DFT results

We ran r2SCAN+U on MnPdIrO6 [P-31c] and found that its 3d orbital population per Mn atom (occupied states) is 5.0, its occupied Mn 3d band center relative to the Fermi level is -3.31 eV, its 4d orbital population per Pd atom (occupied states) is 7.9, its occupied Pd 4d band center relative to the Fermi level is -4.37 eV, its 5d orbital population per Ir atom (occupied states) is 6.2 and its occupied Ir 5d band center relative to the Fermi level is -4.75 eV.
When Ir2FeAl [P4/mmm] is calculated with DFT-r2SCAN, the 5d orbital population per Ir atom (occupied states) is 8.2, the occupied Ir 5d band center relative to the Fermi level is -3.70 eV, the 3d orbital population per Fe atom (occupied states) is 6.4, the occupied Fe 3d band center relative to the Fermi level is -4.19 eV, the 3p orbital population per Al atom (occupied states) is 2.3 and the occupied Al 3p band center relative to the Fermi level is -5.19 eV.
We ran DFT-r2SCAN on the La-Ag-In compound La4Ag3In [No. 166] and found that its 5d orbital population per La atom (occupied states) is 2.2, its occupied La 5d band center relative to the Fermi level is -1.77 eV, its 4f orbital population per La atom (occupied states) is 0.1, its occupied La 4f band center relative to the Fermi level is -1.37 eV, its 4d orbital population per Ag atom (occupied states) is 9.7 and its occupied Ag 4d band center relative to the Fermi level is -5.05 eV.
When ScZrIrPt [F-43m] is calculated with DFT-r2SCAN, the 5d orbital population per Pt atom (occupied states) is 9.0 and the occupied Pt 5d band center relative to the Fermi level is -4.10 eV.
When LaRhSi (lanthanum rhodium silicide) [No. 129] is calculated with DFT-r2SCAN, the 5d orbital population per La atom (occupied states) is 2.2, the occupied La 5d band center relative to the Fermi level is -2.10 eV, the 4f orbital population per La atom (occupied states) is 0.1, the occupied La 4f band center relative to the Fermi level is -2.04 eV, the 4d orbital population per Rh atom (occupied states) is 8.3 and the occupied Rh 4d band center relative to the Fermi level is -3.50 eV.
We ran r2SCAN+rVV10 on PdF2 [P21/c] and found that its 4d orbital population per Pd atom (occupied states) is 8.4, its occupied Pd 4d band centre relative to the VBM is -1.61 eV, its 2p orbital population per F atom (occupied states) is 5.5 and its occupied F 2p band centre relative to the VBM is -5.20 eV.
When K2TeSe3 [No. 14] is calculated with r2SCAN+rVV10, the 3p orbital population per K atom (occupied states) is 6.0, the occupied K 3p band centre relative to the VBM is -12.74 eV, the 5s orbital population per Te atom (occupied states) is 1.8, the occupied Te 5s band centre relative to the VBM is -11.52 eV, the 5p orbital population per Te atom (occupied states) is 3.3 and the 4p orbital population per Se atom (occupied states) is 4.8.
When KNaCa2Bi2 [P4mm] is calculated with r2SCAN+rVV10, the 3p orbital population per K atom (occupied states) is 6.0, the occupied K 3p band centre relative to the VBM is -14.24 eV, the 6s orbital population per Bi atom (occupied states) is 1.8, the occupied Bi 6s band centre relative to the VBM is -9.28 eV, the 6p orbital population per Bi atom (occupied states) is 4.8 and the occupied Bi 6p band centre relative to the VBM is -0.65 eV.
We ran DFT-r2SCAN on Nb12PdIn3 [Pmmm] and found that its 5p orbital population per In atom (occupied states) is 2.3 and its occupied In 5p band center relative to the Fermi level is -2.67 eV.
When Ti3VIr2 [Pmmm] is calculated with DFT-r2SCAN, the 3d orbital population per Ti atom (occupied states) is 2.9, the occupied Ti 3d band center relative to the Fermi level is -2.43 eV, the 3d orbital population per V atom (occupied states) is 4.0, the occupied V 3d band center relative to the Fermi level is -1.43 eV, the 5d orbital population per Ir atom (occupied states) is 8.0 and the occupied Ir 5d band center relative to the Fermi level is -3.81 eV.
When RbTlPbF4 [I4mm] is calculated with DFT-r2SCAN, the 6s orbital population per Pb atom (occupied states) is 1.8, the occupied Pb 6s band centre relative to the VBM is -5.12 eV, the 6p orbital population per Pb atom (occupied states) is 0.8, the occupied Pb 6p band centre relative to the VBM is -3.52 eV, the 2p orbital population per F atom (occupied states) is 5.7 and the occupied F 2p band centre relative to the VBM is -2.48 eV.
We ran r2SCAN+U on CrAsO4 [No. 74] and found that its 3d orbital population per Cr atom (occupied states) is 4.0, its occupied Cr 3d band centre relative to the VBM is -2.21 eV, its 4s orbital population per As atom (occupied states) is 0.5, its occupied As 4s band centre relative to the VBM is -9.27 eV, its 4p orbital population per As atom (occupied states) is 1.2 and its occupied As 4p band centre relative to the VBM is -5.47 eV.
We ran DFT-r2SCAN on the Sc-Co-Al compound ScCo4Al [No. 216] and found that its 3d orbital population per Sc atom (occupied states) is 2.1, its occupied Sc 3d band center relative to the Fermi level is -2.46 eV, its 3d orbital population per Co atom (occupied states) is 7.8, its occupied Co 3d band center relative to the Fermi level is -2.75 eV, its 3p orbital population per Al atom (occupied states) is 2.6 and its occupied Al 3p band center relative to the Fermi level is -3.58 eV.
When CaEu4F10 (calcium europium fluoride) [No. 71] is calculated with DFT-r2SCAN, the 5d orbital population per Eu atom (occupied states) is 0.6, the occupied Eu 5d band centre relative to the VBM is -8.38 eV, the 4f orbital population per Eu atom (occupied states) is 7.0, the occupied Eu 4f band centre relative to the VBM is -0.16 eV, the 2p orbital population per F atom (occupied states) is 5.6 and the occupied F 2p band centre relative to the VBM is -7.94 eV.
We ran DFT-r2SCAN on MgRuSbO6 [No. 102] and found that its 4d orbital population per Ru atom (occupied states) is 5.5, its occupied Ru 4d band centre relative to the VBM is -4.23 eV, its 5s orbital population per Sb atom (occupied states) is 0.7, its occupied Sb 5s band centre relative to the VBM is -8.62 eV, its 5p orbital population per Sb atom (occupied states) is 1.0 and its occupied Sb 5p band centre relative to the VBM is -5.32 eV.
We ran r2SCAN+rVV10 on C25H25BrO5 [No. 1] and found that its 4p orbital population per Br atom (occupied states) is 5.0 and its occupied Br 4p band centre relative to the VBM is -2.01 eV.